Simulation summary

crystal, system, functional, ¹⁴N isotropic hyperfine coupling constant [MHz], dipolar hyperfine coupling T of ¹⁴N (A∥ = A_iso + 2T) [MHz], spin density integrated over the atom's Voronoi cell [electrons]
AlN, "V_N-Si_Al complex, charge -3, spin 1/2, about Cs symmetry, nucleus: N with 3 Al at 1.80 to 1.82 Å, 2.66 Å from the atom with the most spin, mean of 2 alike", PBEsol on HSE06 geometries, 23.1, 4.50, 0.098